Simulation summary

With r2SCAN on r2SCAN+rVV10 geometries, we obtain for a surface Si atom (bonded to H and 2 Si, and to C of the adsorbate; 1.4 Å below the adsorbate-free surface's top heavy atom) beside reacted HCOOH (inserted into a surface Si-Si bond) on silicon (100) surface (2×1) whose dimers each carry one hydrogen atom and one OH group, with all the groups on the same side of the row (coverage 0.85 per nm²) (remark: other products may be lower) a ground-state Bader charge of Si of 1.25 e and a q_Bader(Si) with the core hole (hole charge included) of -0.01 e.
Calculations on a pair made of a silicon substitutional on arsenic and a nitrogen substitutional on arsenic in zinc blende GaAs (charge -1, atom: Si with 4 Ga at 2.37 to 2.42 Å, part of the defect) with r2SCAN yield a ground-state Bader charge of Si of -0.11 e.
With r2SCAN on r2SCAN+rVV10 geometries, we obtain for a surface Si atom (bonded to 3 O, and to Cl of the adsorbate; 1.5 Å below the adsorbate-free surface's top heavy atom) beside reacted HfCl4 (split into Cl3Hf (on O) and Cl (on Si)) on dried amorphous SiO2, with strained, exposed Si and 1.4 free OH per nm² (coverage 0.69 per nm²) (remark: one small patch, and a learned potential made the glass; the surface is metastable, as it has a lower form; other products may be lower) a ground-state Bader charge of Si of 3.17 e and a q_Bader(Si) with the core hole (hole charge included) of 3.25 e.
Calculations on a silicon self-interstitial in 4H-SiC (4H polytype, charge +2) with r2SCAN yield a Bader partial charge q on one silicon atom lying 0.0 Å from the defect center of 1.63 e, an average net Bader charge of 3 carbon atoms at a distance of 1.9 Å from the defect centre of -2.84 e, an average net Bader charge of 3 silicon atoms at a distance of 2.3 Å from the defect centre of 2.67 e, an average net Bader charge of 3 silicon atoms at a distance of 2.4 Å from the defect centre of 2.69 e, an average net Bader charge of 3 carbon atoms at a distance of 2.7 Å from the defect centre of -2.68 e and an average net Bader charge of 3 carbon atoms at a distance of 3.6 Å from the defect centre of -2.74 e.
With r2SCAN, we obtain for a pair made of a vacant nitrogen site and a germanium substitutional on silicon in β-Si3N4 (charge -1, on the N site with 3 Si at 1.73 to 1.74 Å, atom: Si with 3 N at 1.73 to 1.80 Å, 1.7 Å from the defect) (remark: the vacancy's electrons may be shared out unevenly) a ground-state Bader charge of Si of 2.08 e and a change in Si Bader charge relative to the perfect crystal of -1.03 e.
Calculations on F on O's site next to a vacancy of O in Si2N2O [Cmc21] (charge -1, atom: Si with 1 F at 1.77 Å, 3 N at 1.79 to 1.93 Å and 1 Si at 2.44 Å, 1.2 Å from the defect) with r2SCAN yield a ground-state Bader charge of Si of 2.55 e and a change in Si Bader charge relative to the perfect crystal of -0.58 e.
Calculations on a surface Si atom (bonded to 2 Si and 4 Ti, and to B of the adsorbate; 0.1 Å below the adsorbate-free surface's top heavy atom) beside intact adsorbed BCl3 on bare TiSi2 (001) substrate (C54 phase) (coverage 0.64 per nm²) with r2SCAN on r2SCAN+rVV10 geometries (remark: the thin slab distorts; the surface is metastable, as it has a lower form) yield a ground-state Bader charge of Si of 0.05 e and a q_Bader(Si) with the core hole (hole charge included) of -0.93 e.
Calculations on a surface Si atom (bonded to 3 Co and 2 Si, and to N of the adsorbate; 0.1 Å above the adsorbate-free surface's top heavy atom; one of 2 alike) beside intact adsorbed SiH2(NEt2)2 on bare CoSi2(111), ending in a Si-Co-Si trilayer (coverage 0.91 per nm²) with r2SCAN on r2SCAN+rVV10 geometries (remark: partly dissociated, with a bond stretched by over 18%; at best metastable, as a reacted form is lower) yield a ground-state Bader charge of Si of 1.06 e and a q_Bader(Si) with the core hole (hole charge included) of 0.19 e.
Calculations on a Si atom (in Cl2Si; bonded to 2 Cl, and to 3 Ru of the surface) of reacted Si2Cl6 (split into ClSi (on Ru), 3 × Cl (on Ru) and Cl2Si (on Ru)) on pristine Ru(0001) (coverage 0.99 per nm²) with r2SCAN on r2SCAN+rVV10 geometries (remark: other products may be lower) yield a ground-state Bader charge of Si of 1.72 e, a q_Bader(Si) with the core hole (hole charge included) of 0.81 e and a number of electrons gained by the adsorbate on core-hole formation from Bader analysis, which overestimates the charge transfer of 1.49.
With r2SCAN, we obtain for a pair made of a silicon substitutional on zinc and a lithium substitutional on zinc in wurtzite ZnO [P6_3mc] (charge +1, atom: Si with 4 O at 1.64 to 1.67 Å, part of the defect) a ground-state Bader charge of Si of 3.19 e.
With r2SCAN on r2SCAN+rVV10 geometries, we obtain for a surface Si atom (bonded to O, Si and Ge, and to O of the adsorbate; 1.4 Å below the adsorbate-free surface's top heavy atom) beside reacted acetylacetone (enol) (inserted into a surface Ge-Si bond) on Si0.5Ge0.5(100) with all dimers as OH–Si–Ge–H, alternating in orientation along the row (coverage 0.82 per nm²) (remark: one random arrangement of the alloy; other products may be lower) a ground-state Bader charge of Si of 1.69 e and a q_Bader(Si) with the core hole (hole charge included) of 1.13 e.
Calculations on a Si atom (in ClHSi; bonded to H and Cl, and to 2 O of the surface) of the adsorbed product of the step O-H* + O-SiHCl2* → (O)2SiHCl* + HCl (earlier: SiHCl3 binds at O-H and loses Cl as HCl) on hydroxyl-covered (0001) face of alpha-Al2O3 bearing 15.3 bridged OH groups per square nanometre (coverage 0.73 per nm²) with r2SCAN on r2SCAN+rVV10 geometries (remark: the product may have lower forms) yield a ground-state Bader charge of Si of 2.99 e, a q_Bader(Si) with the core hole (hole charge included) of 2.74 e and a number of electrons gained by the adsorbate on core-hole formation from Bader analysis, which overestimates the charge transfer of 0.47.
Calculations on a Si atom (bonded to N and 3 C) of intact adsorbed SiMe3(NMe2) on clean MgO(100) (coverage 0.71 per nm²) with r2SCAN on r2SCAN+rVV10 geometries yield a ground-state Bader charge of Si of 2.86 e, a q_Bader(Si) with the core hole (hole charge included) of 2.06 e and a number of electrons gained by the adsorbate on core-hole formation from Bader analysis, which overestimates the charge transfer of 0.10.
Calculations on a silicon substitutional on nitrogen in Mo1 N1 [Pnma] with r2SCAN yield a partial charge on silicon from Bader analysis of -0.18 e, a local magnetic moment on Si of 0.0 μB, a relaxation volume ΔV_rel of 10.9 Å³, a minimum Si-Mo distance of 2.29 Å and a minimum Si-N distance of 2.87 Å.
With r2SCAN on r2SCAN+rVV10 geometries, we obtain for a Si atom (bonded to 3 C and N) of intact adsorbed SiMe3(NMe2) on clean NiSi(010) (Pnma setting, b the shortest axis) (coverage 0.89 per nm²) (remark: the thin slab distorts; the surface is metastable, as it has a lower form; the hole is probably overscreened in this small cell) a q_Bader(Si) with the core hole (hole charge included) of 2.00 e and a number of electrons gained by the adsorbate on core-hole formation from Bader analysis, which overestimates the charge transfer of 0.38.